DFT results

Compound	Case	Theory	Remark	Initial-state O 1s binding-energy shift (relative to its element's mean in the defect-free film) [eV]	Initial-state O 1s binding-energy shift (relative to the same atom without the defect) [eV]
amorphous indium gallium oxide with an atomic In:Ga ratio of 1:1	O atom (neighbours Ga at 1.86 Å (which has 4 O), Ga at 1.96 Å (4 O), In at 2.06 Å (6 O); 3.01 Å from the defect) at an O vacancy with one H 2.1 Å away (charge -1; as H on metal; the missing O was bonded to 2 In and 1 Ga; the metals nearest to the vacant site are Ga at 1.6 Å, In at 2.0 Å, In at 2.2 Å, In at 3.7 Å and Ga at 3.7 Å)	r2SCAN meta-GGA	not checked against measurements; a learned potential made the glass; it may ionize in a larger cell; metals trap two of the electrons, and in HSE06 such forms are almost never as stable as charge +1; without the cell's charged background, about 0.2 eV higher per unit of positive charge; with the core hole its sign may differ	-0.37	-0.39
amorphous Ga-Zn oxide (Ga:Zn = 1:1)	O atom (bonded to 2 Ga and 1 Zn; 3.84 Å from the defect) at interstitial H (charge -1; as H on metal; nearest metals Zn at 1.7 Å, Zn at 1.8 Å, Ga at 3.0 Å, Ga at 3.1 Å and Ga at 3.1 Å)	r2SCAN meta-GGA	not checked against measurements; a learned potential made the glass; usually not the lowest form at this charge; without the cell's charged background, about 0.2 eV higher per unit of positive charge; with the core hole its sign may differ	-0.27	-0.13
amorphous In-Ga-Zn oxide (In:Ga:Zn = 2:1:3)	O atom (bonded to 2 In and 2 Zn; 3.62 Å from the defect) at an O vacancy (charge 0; the missing O was bonded to 2 In and 1 Zn; nearest metals In at 1.7 Å, In at 2.2 Å, Zn at 2.4 Å, In at 3.0 Å and In at 3.1 Å)	r2SCAN meta-GGA	not checked against measurements; a learned potential made the glass; with the core hole its sign may differ	0.07	-0.10
amorphous In-Ga-Zn oxide (In:Ga:Zn = 1:1:2)	O atom (bonded to 4 Zn; 2.90 Å from the defect) at an O vacancy holding one H (charge -1; as H on metal; the missing O was bonded to 1 In, 1 Ga and 2 Zn; nearest metals In at 2.0 Å, Zn at 2.0 Å, Zn at 2.1 Å, Ga at 2.2 Å and Zn at 3.4 Å)	r2SCAN meta-GGA	not checked against measurements; a learned potential made the glass; metals trap two of the electrons, and in HSE06 such forms are almost never as stable as charge +1; without the cell's charged background, about 0.2 eV higher per unit of positive charge; with the core hole its sign may differ	-0.32	0.06